Compound & Functional & Conduction band offset of Sn0.09375Si0.90625 with respect to Sn0.125Ge0.875 [eV] & Valence band offset of Sn0.125Ge0.875 with respect to Sn0.09375Si0.90625 [eV] & Calculated band gap E$_g$ of Sn0.09375Si0.90625 [eV] \\
\hline
Sn$_{0.125}$Ge$_{0.875}$/Sn$_{0.09375}$Si$_{0.90625}$ heterojunction on Si$_{0.59}$Ge$_{0.41}$(001) & HSE06 with spin–orbit coupling & -0.319 & 0.914 & 0.860 \\